formula  symmetry  theory  remark  top optical phonon [cm⁻¹]
CGe14Si  P3m1  PET-OMat-S (machine-learned potential)  without LO-TO splitting  571